Calculated properties

alpha-Al2O3, Mg on the Al site adjacent to Zn on the Al site (Mg_Al–Zn_Al), charge +1, spin 3/2, about C1 symmetry, nucleus: Al with 6 O at 1.83 to 1.99 Å, 6.6 Å from the atom with the most spin; HSE06; quadrupole coupling constant CQ(²⁷Al): -2.60 MHz; η: 0.13; Voronoi spin population of the atom: -0.008 electrons; s contribution to the site's PAW-sphere spin magnetisation: -0.003 electrons; PAW-sphere p spin population of the atom: -0.004 electrons; Nd↑ − Nd↓ in the atom's PAW sphere: -0.001 electrons
one vanadium atom on an unsupported GaS monolayer with one sulfur vacancy on the upper side, at the lowest-energy site; r²SCAN+rVV10; height above the mid-plane of the sheet: 0.06 Å; Bader charge of V: 0.79 e; Hirshfeld spin moment of V: 0.93 Bohr magnetons; total spin magnetic moment: 1 Bohr magnetons; shortest V-Ga distance: 2.40 Å; shortest V-S distance: 2.57 Å
A-type La2O3, Al on the La site adjacent to an O vacancy (Al_La–V_O), charge -2, spin 1, on the O site with 4 La at a mean 2.39 Å, about C1 symmetry, nucleus: La with 6 O at 2.38 to 2.84 Å, with the most spin; PBEsol on HSE06 geometries (remark: hardly checked against measurements for such a metal; the ground state is unsure; probably depends on the cell's size; the orbital term is left out, and may be large; the isotropic part lacks core polarization); isotropic hyperfine constant a_iso of ¹³⁹La: 38.5 MHz; b(¹³⁹La) (A∥ = a_iso + 2b): 6.63 MHz
a single Al adatom on Cu(100) under 3% of biaxial tension; r²SCAN+rVV10 (remark: not checked against measurements); adatom migration barrier for hopping in the most favourable direction: 0.607 eV; exchange-mechanism migration barrier of the adatom at the surface: 0.468 eV
clean Co(0001) surface, surface Co atom (bonded to 9 Co, and to N of the adsorbate; 0.2 Å above the adsorbate-free surface's top heavy atom) beside intact adsorbed HNMe2, areal coverage of 1.19 per square nanometer; PBEsol ΔSCF on r²SCAN+rVV10 geometries (remark: its lab check passed, but had no case like this; its calibration, in a metal, may not carry over; about the mean of a spin-split line); Co 2p3/2 core-level binding energy relative to EF (calibrated against one experimental peak): 778.24 eV
a shorted capacitor of polar (Pca21) Hf0.5Zr0.5O2 (001) between Ti-ended TiN(111) electrodes, 8 cation planes thick, ordered alloy, rock-salt TiN strained to fit the film, abrupt single-domain model, polarization counted from cubic fluorite, with 1/2 O removed and 1/2 F added for each outermost cation at its top interface, at the bottom electrode; spin-polarized r²SCAN+rVV10 on geometries relaxed without spin (remark: the same calculation in r2SCAN+rVV10 missed its lab check; includes any change in the interface's bonding); Φn(P away from electrode) − Φn(P toward electrode): 0.47 eV
hydroxylated (101) face of α-cristobalite SiO2 with 4.9 OH nm⁻² present as single silanols, band of the O-H stretch of weakly hydrogen-bonded OH bonded to Si (the 2nd highest in wavenumber of 3 such; one mode per cell) at the reacting site after the step O-H* + HfI4 → O-HfI3* + HI, slab model with a cell area of 1.6 nm²; r²SCAN+rVV10 (remark: such values missed their lab check in r2SCAN+rVV10; the product may have lower forms); harm. freq.: 3713 cm-1; ω_harm (D in place of H): 2704 cm-1
low-density a-InGaZnO4 model with ρ = 5.53 g·cm⁻³, O atom (neighbours Ga at 1.82 Å (which has 4 O), In at 2.04 Å (5 O), In at 2.26 Å (4 O); 3.21 Å from the defect) at an O vacancy (charge 0; the missing O was bonded to 2 In and 1 Ga; nearest metals In at 1.9 Å, In at 2.0 Å, Ga at 2.9 Å, Zn at 3.9 Å and Zn at 4.0 Å), 1 eV broadening applied, energy calibrant: measured ZnO peak; r²SCAN with half a core hole (remark: not checked against measurements; a learned potential made the glass); absolute height of the 1st of 3 peaks in the oxygen K-edge absorption spectrum: 0.97 Mb; oxygen K-edge photoabsorption cross section at peak 2 of 3: 0.95 Mb; maximum cross-section of the 3rd of 3 peaks in the O K-edge absorption spectrum: 0.46 Mb
Ca-doped tetragonal (P42/nmc) HfO2 with Ca on 6.25% of cation sites and compensating vacancies on 3.12% of O sites, film constrained in plane to the (001) net of the polar phase, biaxially strained by -2%, own lowest-energy orientation, alloy modeled by one Hf30Ca2O62 SQS; PBEsol (remark: not checked against measurements; the tetragonal cell is distorted, and is tetragonal only on average); computed band gap (counting any defect levels): 4.04 eV
a-GeSe2, reaction Se-Se + CH3OH → Se-OCH3 + H-Se of one molecule with one Se-Se bond, typical homopolar bond of 2.34 Å, target Se with 1 Se and 1 Ge neighbours, departing Se with 1 Se and 1 Ge neighbours, making 98° with the bond; PBE0-D3(BJ) on r²SCAN+rVV10 geometries (remark: a learned potential made the glass); computed zone-center band gap of the bare supercell before adding the molecule: 2.58 eV; computed zone-centre energy gap of the cell before the neighbouring molecule reacts: 2.58 eV; computed transition-state band gap at Γ: 2.48 eV; computed product-state energy gap of the cell at the Gamma point: 2.60 eV
zircon-type HfSiO4, Fe on the Hf site (Fe_Hf), total magnetization (μB): 7 for q = +1, 6 for q = 0, metastable minimum for q = 0; DD-r²SCAN; ΔQ in the one-dimensional configuration coordinate diagram (+1/0): 3.42 amu^½ Å; max. atomic displacement, +1/0: 0.29 Å
reaction of aqueous [Ba(H2O)9]2+ with Cl- to form [BaCl(H2O)7]+ and 2 H2O; r²SCAN-D4/SMD//B3LYP-D4 with 12 explicit outer waters (remark: the same calculation in ωB97M-V/SMD missed its lab check; the method's mean absolute error on like measurements is 2.9 log units; a structure keeps a stray imaginary mode); log K for binding at 25 °C: -1.9
N diffusion along the coincidence interface of Cu(111) with Ti-terminated TiN(111), matched at 4:3 surface cells, rotated by 30°, TiN strained by -2.4% and -2.4%; r2SCAN (remark: this method missed its lab check; an idealized interface); ΔE for moving the solute from its most stable bulk Cu site to the segregation site (negative = downhill): -3.12 eV
a-InGaZnO (In:Ga:Zn = 3:2:1), O atom (bonded to 2 In, 1 Ga and 1 Zn; 3.97 Å from the defect) at interstitial H (charge -1; as a hydroxyl; nearest metals Ga at 2.5 Å, Ga at 2.6 Å, Ga at 2.6 Å, In at 2.8 Å and In at 2.8 Å); r2SCAN (remark: such values missed their lab check; a learned potential made the glass; it may ionize in a larger cell; metals trap two of the electrons, and in HSE06 such forms are almost never as stable as charge +1; includes a lasting rearrangement of the glass; the sign means little, as η is near 1); electric quadrupole coupling constant C_Q of the O-17 nucleus: 2.61 MHz; quadrupole asymmetry parameter η: 0.93
rutile GeO2 (P42/mnm) with Ti on 4.17% of the Ge sites (1.5×10²¹ cm⁻³), periodic array of neutral dopants, at the undoped r2SCAN lattice; r2SCAN (remark: not checked against measurements); average relative change in lattice parameter for an unconstrained cell: 0.182 %; lattice strain Δc/c₀ at zero stress: 0.166 %; relative change in lattice parameter perpendicular to c at zero stress: 0.190 %; doping-induced linear strain coefficient β (ε = βN): 1.22 Å3; computed lattice-strain component of ΔEg upon doping: -0.073 eV
the reaction Rh(CH2CHCHCH2)Cp(g) + 9 HCOOH(g) → Rh(s) + 18 CO(g) + 29/2 H2(g); CCSD(T) with measured sublimation enthalpies; 298 K reaction enthalpy: 11.65 eV